DFT results

compound  symmetry  system  theory  remark  base-10 logarithm of the number of vacancies per host atom needed to bind half of the argon atoms at 100 °C  base-10 logarithm of the number of vacancies per host atom needed to bind half of the argon atoms at 400 °C  base-10 logarithm of the number of vacancies per host atom needed to bind half of the argon atoms at 800 °C
Ru2Al3  I4/mmm  bound Ar–vacancy pair, with the vacancy on the Al site,, the lowest of the inequivalent Al sites  PBEsol on rescaled r2SCAN geometries  not checked against measurements; the small cell strains the interstitial, raising its energy  -74.8  -41.8  -26.5